Computed values

When PbCs₂I₃Cl (Immm, No. 71) is calculated with r²SCAN + spin-orbit coupling, the spin-orbit-induced spin splitting in the valence band is 0.00 meV, the spin-splitting parameter α of the valence band is 0.00 eV Å, the conduction band spin-splitting energy is 0.00 meV and the linear spin-splitting coefficient of the conduction band is 0.00 eV Å. When intermetallic Zr₆RhSn₂ (P-62m, No. 189) is calculated with r²SCAN, the atomic volume is 22 Å³ per atom. We ran r²SCAN shifted to the HSE06 gap on NaCdAlF₆ (sodium cadmium aluminum fluoride) (Pnma, No. 62) and found that its long-wavelength refractive index is 1.42, its optical dielectric constant is 2.01, its refractive index at 589 nm is 1.43, its long-wavelength birefringence is 0.006, its birefringence at a wavelength of 589 nm is 0.007 and its Abbe number is 96. We ran r²SCAN on intermetallic Nb₂Rh₂InBi (I-42d, No. 122) and found that its distance between the nearest niobium and rhodium atoms is 2.66 Å, its distance between the nearest rhodium and indium atoms is 2.69 Å and its distance between the nearest rhodium and bismuth atoms is 2.70 Å. We ran r²SCAN on Mg3MnN4 (Pmn21) and found that its Mn 3d PDOS per atom integrated over occupied states is 5.0, its DOS-weighted average of E − E_F over occupied Mn 3d states is -4.46 eV, its N 2p PDOS per atom integrated over occupied states is 4.5 and its DOS-weighted average of E − E_F over occupied N 2p states is -3.23 eV. When MgSrGe₂O₆ (C2/c, No. 15) is calculated with r²SCAN, the elastic tensor component C44 is 61.3 GPa, the elastic tensor component C55 is 54.5 GPa, the elastic tensor component C66 is 66.0 GPa, the elastic tensor component C15 is 10.7 GPa, the elastic tensor component C25 is 3.6 GPa and the elastic tensor component C35 is 4.3 GPa. When intermetallic HfCu₂Ag (Fm-3m, No. 225) is calculated with r²SCAN, the free-carrier plasma frequency is 5.18 eV, the root-mean-square Fermi velocity is 5.40 ×10⁵ m/s and the interconnect figure of merit ρλ is 10.5 ×10⁻¹⁶ Ω m². We ran HSE06 on CuCrHfS₄ (copper chromium hafnium sulfide) (Imma, No. 74) and found that its theoretical band gap is 1.1 eV. When FePt4 (I4/m) is calculated with r²SCAN, the shear modulus μ is 76.2 GPa, the Young modulus is 207 GPa, the Poisson's ratio is 0.36, the ρ_calc is 18.7 g/cm3, the bulk modulus is 247 GPa and the universal anisotropy is 0.50. When Na₃Pu₂F₈ (sodium plutonium fluoride) (Cmmm, No. 65) is calculated with r²SCAN+U, the magnetization M is 0.8 μ_B/atom. We ran r²SCAN on intermetallic Y₈Ni₂Ru (C2/m, No. 12) and found that its yttrium 4d density of states at the Fermi energy per eV per yttrium atom is 0.89, its nickel 3d density of states at the Fermi energy per eV per nickel atom is 0.48 and its ruthenium 4d density of states at the Fermi energy per eV per ruthenium atom is 0.29. When La3Ir2Ga4 (C2/m) is calculated with r²SCAN, the formation energy is -0.8 eV atom⁻¹. We ran r²SCAN+rVV10 shifted to the HSE06 gap on Rb₃LiTh₂S₆ (rubidium lithium thorium sulfide) (C2/m, No. 12) and found that its direct absorption onset at α = 1 μm⁻¹ is 3.96 eV, its theoretical energy difference ΔE (absorption onset minus band gap) is 0.17 eV, its direct absorption onset at α = 10 μm⁻¹ is 4.15 eV, its α_direct at λ = 589 nm is 0.00 per μm and its limiting efficiency of a 0.5-micrometre-thick solar cell based on the direct absorption spectrum is 0.1 %. We ran r²SCAN on ScGaSi (scandium gallium silicide) (C2/m, No. 12) and found that its imaginary part of the interband dielectric function at 0.5 eV is 71, its imaginary part of the interband dielectric function at 0.75 eV is 56, its imaginary part of the interband dielectric function at 1 eV is 51, its imaginary part of the interband dielectric function at 1.25 eV is 38, its imaginary part of the interband dielectric function at 1.5 eV is 29 and its imaginary part of the interband dielectric function at 2 eV is 24. When FeRhCu (P4/nmm) is calculated with r²SCAN, the ⟨ε_2^inter⟩ (800–2500 nm) is 34. When intermetallic Y₄Ni₂InSn₄ (C2/m, No. 12) is calculated with r²SCAN, the average QTAIM charge of Y is 1.58 e, the average QTAIM charge of Ni is -0.73 e, the average QTAIM charge of In is -0.69 e and the average QTAIM charge of Sn is -1.04 e.